Bi3SbSeTe5 in Cm was studied in rVV10, where its shear modulus (Hill average) equals 19.30 GPa, its Young's modulus (Hill average) equals 48.64 GPa, its highest zone-centre vibration of the computed cell equals 145.4 cm⁻¹, its energy of mixing from Sb4SeTe5 and Bi4SeTe5 in the C2/m structure equals 2.814 meV/atom and its Poisson's ratio (Hill average) equals 0.260.

wurtzite magnesium selenide ((10-10) plane strained biaxially by -2.4%) was studied in PET-MAD-S 1.6 (machine-learned potential), where its volume equals 25.8 Å³/atom.